First-principles data

## Ge(111) terminated with 1 ML H (one per top Ge atom) and loaded with 0.8 HCl/nm², reaction HCl(g) → HCl(surface, split or whole), 1.25 nm² surface cell
RPBE//r2SCAN+rVV10 results
remark: r2SCAN+rVV10 missed its lab check on metals; a rebuilt layer, which a real surface needn't reach
mean reaction energy (from zero up to this coverage): 0.27 eV

## initially bare ZrN(100), after adsorbing 1.2 S per nm², reaction S(g) → S(surface), 0.84 nm² cell
r2SCAN+rVV10 results
remark: not checked against measurements
mean reaction energy (from zero up to this coverage): -5.09 eV

## HCl-adsorbed GaAs(110) (surface density 4.4 HCl nm⁻², no preadsorbed species), reaction HCl(g) → HCl(surface, split or whole), 1.35 nm² surface cell
rev-vdW-DF2//r2SCAN+rVV10 results
remark: r2SCAN+rVV10 missed its lab check on metals
mean reaction energy (from zero up to this coverage): -1.25 eV
mean reaction energy (from 2.2 per nm² up to this coverage): -1.30 eV

## initially unpassivated 4H-SiC(11-20) with 7.5 nm⁻² adsorbed O, reaction 1/2 O2(g) → O(surface), 1.07 nm² surface cell
RPBE//r2SCAN+rVV10 results
remark: r2SCAN+rVV10 missed its lab check on metals; a rebuilt layer, which a real surface needn't reach
mean reaction energy (from zero up to this coverage): -3.86 eV
mean reaction energy (from 3.7 per nm² up to this coverage): -3.98 eV